First-principles data

formula & symmetry & theory & result \\
\hline
AuPd$_2$Ti$_2$ & Cmcm & r²SCAN, quasi-harmonic to first order & mean linear thermal expansion coefficient at 300 K from r2SCAN 11.7 10⁻⁶/K; average linear thermal expansion coefficient from 300 to 1000 K calculated with r2SCAN 12.1 10⁻⁶/K; mode-averaged Grüneisen parameter at 300 K calculated with the r²SCAN functional 2.28; isochoric temperature derivative of pressure at 300 K from r2SCAN 5.75 MPa/K \\
Ba$_3$Nb$_2$S$_7$ & I4/mmm & anisotropic Eliashberg theory in r²SCAN & superconducting transition temperature from anisotropic Eliashberg theory in r2SCAN, including any correction for spin-orbit coupling 0.4 K \\
Co$_3$NiO$_6$ & P2/m & r²SCAN & enthalpy of formation -1.14 eV/atom \\
CdMg$_2$Te$_5$Zn$_2$ & I$\bar{4}$m2 & r²SCAN+rVV10 & bulk modulus K 44 GPa \\